Simulation summary

monoclinic ZrO2 in P21/c, Ni on Zr's site, charge -1, spin 1/2, about C1 symmetry by r²SCAN on HSE06 geometries → total spin population on the Ni atoms 0.96 electrons, total spin population on the O atoms 0.02 electrons, total spin population on the Zr atoms 0.02 electrons